interstitial rhenium within the layer of free-standing single-layer 2H-MoS$_2$ by HSE06 => ground-state charge for electron chemical potential at midgap 0.00 e, maximum stable charge state 1 e, q$_{min}$ (stable charge states) -1 e
Sc_W in free-standing monolayer 2H-WSe$_2$ by r2SCAN+rVV10 (remark: a further charge may be stable) => ground-state charge for electron chemical potential at midgap -1 e
single Sn adatom on a freestanding 1T-PtSe$_2$ monolayer by HSE06 (remark: a charge is only barely stable) => ground-state charge for electron chemical potential at midgap 0.00 e, maximum stable charge state 2 e, q$_{min}$ (stable charge states) -1 e
substitutional NO on the S site in freestanding single-layer 1T-SnS$_2$ by dielectric-dependent range-separated hybrid r2SCAN (remark: a further charge may be stable) => ground-state charge for electron chemical potential at midgap 0.00 e, maximum stable charge state 1 e, q$_{min}$ (stable charge states) -1 e